Compound & System & Theory & Remark & Result \\
\hline
Si dangling bond (backed by two Si and one O) with added NH2 near the interface of La-doped HfO2/SiO2 on Si(001) & 0.4 Å deep in Si, interface 4, bottom Si(001)/SiO2 interface & DFT-HSE06 & one site in one model; the site was built around H, so may be tight; a lower structure may be missing; its depth differs with its charge; not checked against measurements & binding energy (positive if bound) relative to a free NH2 radical (charge 0 before and after) 4.37 eV; binding energy (positive if bound) relative to a free NH2 radical (Fermi level at the VBM of Si) 4.12 eV; binding energy (positive if bound) relative to a free NH2 radical (Fermi level at mid-gap of Si) 4.37 eV; binding energy (positive if bound) relative to a free NH2 radical (Fermi level at the CBM of Si) 4.37 eV \\
NH2-treated Ga dangling bond (N3 back-bonded) near the Si3N4/GaN interface on the polar faces & 0.6 Å from the Si3N4/Ga-face GaN(0001) interface (interface 1), on the GaN side & HISS & one site in one model; the site was built around H, so may be tight; a lower structure may be missing; its depth differs with its charge; not checked against measurements & binding energy (positive if bound) relative to a free NH2 radical (charge 0 before and after) 2.92 eV; binding energy (positive if bound) relative to a free NH2 radical (Fermi level at the VBM of GaN) -0.08 eV; binding energy (positive if bound) relative to a free NH2 radical (Fermi level at mid-gap of GaN) 1.94 eV; binding energy (positive if bound) relative to a free NH2 radical (Fermi level at the CBM of GaN) 2.53 eV \\